GGA-PBEsol run on TiIrAs in P-62m finished: stiffness matrix element C33 = 275.5 GPa, stiffness matrix element C44 = 72.42 GPa, Voigt-Reuss-Hill Poisson ratio ν_VRH = 0.340, polycrystalline longitudinal sound velocity = 5.228 km s⁻¹, transverse sound velocity vt of the polycrystalline aggregate = 2.575 km s⁻¹, θD from elastic constants = 349.1 K
GGA-PBEsol run on rhombohedral NbMo₄ in R3̄m finished: stiffness matrix element C33 = 391.8 GPa, stiffness matrix element C44 = 135.8 GPa, Voigt-Reuss-Hill Poisson ratio ν_VRH = 0.306, polycrystalline longitudinal sound velocity = 6.430 km s⁻¹, transverse sound velocity vt of the polycrystalline aggregate = 3.402 km s⁻¹, θD from elastic constants = 452.1 K [observed: Nb0.2Mo0.8 (alloy, bcc, Im-3m): Debye temperature 461 K (calorimetric)]
GGA-PBEsol run on tetragonal MgCd₄S₅ in I4̄ finished: stiffness matrix element C33 = 73.41 GPa, stiffness matrix element C44 = 26.24 GPa, Voigt-Reuss-Hill Poisson ratio ν_VRH = 0.367, polycrystalline longitudinal sound velocity = 4.395 km s⁻¹, transverse sound velocity vt of the polycrystalline aggregate = 2.014 km s⁻¹, θD from elastic constants = 233.4 K
GGA-PBEsol run on KLiS in P-6m2 finished: stiffness matrix element C33 = 49.26 GPa, stiffness matrix element C44 = 13.23 GPa, Voigt-Reuss-Hill Poisson ratio ν_VRH = 0.232, polycrystalline longitudinal sound velocity = 5.269 km s⁻¹, transverse sound velocity vt of the polycrystalline aggregate = 3.112 km s⁻¹, θD from elastic constants = 363.8 K
GGA-PBEsol run on hexagonal SrHSI in P6₃mc finished: stiffness matrix element C33 = 24.91 GPa, stiffness matrix element C44 = 11.28 GPa, Voigt-Reuss-Hill Poisson ratio ν_VRH = 0.347, polycrystalline longitudinal sound velocity = 2.949 km s⁻¹, transverse sound velocity vt of the polycrystalline aggregate = 1.428 km s⁻¹, θD from elastic constants = 156.2 K
GGA-PBEsol run on hexagonal Ag₂InGaO₄ in P6̄m2 finished: stiffness matrix element C33 = 376.8 GPa, stiffness matrix element C44 = 12.94 GPa, Voigt-Reuss-Hill Poisson ratio ν_VRH = 0.377
HSE run on trigonal Sn₂Pb₅Si in P3m1 finished: stiffness matrix element C33 = 63.33 GPa, stiffness matrix element C44 = 14.66 GPa, Voigt-Reuss-Hill Poisson ratio ν_VRH = 0.315, polycrystalline longitudinal sound velocity = 2.757 km s⁻¹, transverse sound velocity vt of the polycrystalline aggregate = 1.433 km s⁻¹, θD from elastic constants = 143.5 K
rVV10 run on rhombohedral Ga₂SnI₆ in R3 finished: stiffness matrix element C33 = 21.56 GPa, stiffness matrix element C44 = 5.65 GPa, Voigt-Reuss-Hill Poisson ratio ν_VRH = 0.294
GFN1-xTB (tight binding) run on trigonal Ge₃Si₂C in P3m1 finished: stiffness matrix element C33 = 165.8 GPa, stiffness matrix element C44 = 31.01 GPa, Voigt-Reuss-Hill Poisson ratio ν_VRH = 0.403, calculated Vickers hardness (empirical relation) = 2.684 GPa, polycrystalline longitudinal sound velocity = 5.241 km s⁻¹, transverse sound velocity vt of the polycrystalline aggregate = 2.113 km s⁻¹
GGA-PBEsol run on tetragonal Sc₂RuNi in P4/mmm finished: stiffness matrix element C33 = 229.8 GPa, stiffness matrix element C44 = 53.97 GPa, Voigt-Reuss-Hill Poisson ratio ν_VRH = 0.297, polycrystalline longitudinal sound velocity = 5.756 km s⁻¹, transverse sound velocity vt of the polycrystalline aggregate = 3.091 km s⁻¹, θD from elastic constants = 411.6 K
HSE run on BaMgSb in I4/mmm finished: stiffness matrix element C33 = 62.20 GPa, stiffness matrix element C44 = 17.87 GPa, Voigt-Reuss-Hill Poisson ratio ν_VRH = 0.216, polycrystalline longitudinal sound velocity = 3.685 km s⁻¹, transverse sound velocity vt of the polycrystalline aggregate = 2.219 km s⁻¹, θD from elastic constants = 228.2 K
GGA-PBEsol run on rhombohedral RbIF₆ in R3̄ finished: stiffness matrix element C33 = 22.05 GPa, stiffness matrix element C44 = 4.48 GPa, Voigt-Reuss-Hill Poisson ratio ν_VRH = 0.249, polycrystalline longitudinal sound velocity = 2.243 km s⁻¹, transverse sound velocity vt of the polycrystalline aggregate = 1.296 km s⁻¹, θD from elastic constants = 164.3 K
GGA-PBEsol run on tetragonal MgRh₂PtB in P4/mmm finished: stiffness matrix element C33 = 428.8 GPa, stiffness matrix element C44 = 61.43 GPa, direction-averaged ωp = 4.057 eV, Drude ħω_p (ab-plane component) = 4.237 eV, intraband plasma energy for polarisation parallel to the c axis = 3.671 eV, bulk resistivity × MFP, directional mean = 10.65 10⁻¹⁶ Ω m²
HSE run on rhombohedral Rh₂Cu₃ in R3̄m finished: stiffness matrix element C33 = 284.8 GPa, stiffness matrix element C44 = 61.96 GPa, Voigt-Reuss-Hill Poisson ratio ν_VRH = 0.301, polycrystalline longitudinal sound velocity = 5.282 km s⁻¹, transverse sound velocity vt of the polycrystalline aggregate = 2.816 km s⁻¹, θD from elastic constants = 401.0 K
GGA-PBEsol run on ZnZrO3 in R-3 finished: stiffness matrix element C33 = 216.2 GPa, stiffness matrix element C44 = 27.36 GPa, Voigt-Reuss-Hill Poisson ratio ν_VRH = 0.392, polycrystalline longitudinal sound velocity = 6.062 km s⁻¹, transverse sound velocity vt of the polycrystalline aggregate = 2.557 km s⁻¹, θD from elastic constants = 381.3 K
GGA-PBEsol run on tetragonal Ru₄PdSi₅ in P4/mmm finished: stiffness matrix element C33 = 360.7 GPa, stiffness matrix element C44 = 78.68 GPa, Voigt-Reuss-Hill Poisson ratio ν_VRH = 0.326, polycrystalline longitudinal sound velocity = 6.681 km s⁻¹, transverse sound velocity vt of the polycrystalline aggregate = 3.398 km s⁻¹, θD from elastic constants = 487.1 K
HSE run on hexagonal SrPt₂Al₉ in P6/mmm finished: stiffness matrix element C33 = 134.5 GPa, stiffness matrix element C44 = 52.03 GPa, Voigt-Reuss-Hill Poisson ratio ν_VRH = 0.278, polycrystalline longitudinal sound velocity = 5.413 km s⁻¹, transverse sound velocity vt of the polycrystalline aggregate = 3.001 km s⁻¹, θD from elastic constants = 371.6 K
GGA-PBEsol run on rhombohedral Cd₆HgTe₇ in R3m finished: stiffness matrix element C33 = 67.73 GPa, stiffness matrix element C44 = 12.25 GPa, Voigt-Reuss-Hill Poisson ratio ν_VRH = 0.347, polycrystalline longitudinal sound velocity = 3.136 km s⁻¹, transverse sound velocity vt of the polycrystalline aggregate = 1.519 km s⁻¹, θD from elastic constants = 156.5 K
rVV10 run on trigonal W₃SnS₇Se in P3m1 finished: stiffness matrix element C33 = 55.17 GPa, stiffness matrix element C44 = 2.38 GPa, Voigt-Reuss-Hill Poisson ratio ν_VRH = 0.323
DFT-LDA run on trigonal Ba₂H₃Cl in P3̄m1 finished: stiffness matrix element C33 = 50.37 GPa, stiffness matrix element C44 = 22.58 GPa, Voigt-Reuss-Hill Poisson ratio ν_VRH = 0.275, polycrystalline longitudinal sound velocity = 3.862 km s⁻¹, transverse sound velocity vt of the polycrystalline aggregate = 2.151 km s⁻¹, θD from elastic constants = 267.5 K
GGA-PBEsol run on tetragonal TaNbCu₃Ti₃ in P4mm finished: stiffness matrix element C33 = 205.9 GPa, stiffness matrix element C44 = 60.38 GPa, Voigt-Reuss-Hill Poisson ratio ν_VRH = 0.378
GGA-PBEsol run on rhombohedral CdGeIn₄O₈ in R3m finished: stiffness matrix element C33 = 144.7 GPa, stiffness matrix element C44 = 28.44 GPa, Voigt-Reuss-Hill Poisson ratio ν_VRH = 0.373, polycrystalline longitudinal sound velocity = 5.074 km s⁻¹, transverse sound velocity vt of the polycrystalline aggregate = 2.284 km s⁻¹, θD from elastic constants = 319.5 K
HSE run on rhombohedral NaLu₂NbO₆ in R3 finished: stiffness matrix element C33 = 157.6 GPa, stiffness matrix element C44 = 54.41 GPa, Voigt-Reuss-Hill Poisson ratio ν_VRH = 0.270, polycrystalline longitudinal sound velocity = 5.174 km s⁻¹, transverse sound velocity vt of the polycrystalline aggregate = 2.905 km s⁻¹, θD from elastic constants = 406.8 K
GGA-PBEsol run on Cd5Hg3S8 in P3m1 finished: stiffness matrix element C33 = 93.95 GPa, stiffness matrix element C44 = 14.34 GPa, Voigt-Reuss-Hill Poisson ratio ν_VRH = 0.374, polycrystalline longitudinal sound velocity = 3.750 km s⁻¹, transverse sound velocity vt of the polycrystalline aggregate = 1.683 km s⁻¹, θD from elastic constants = 193.4 K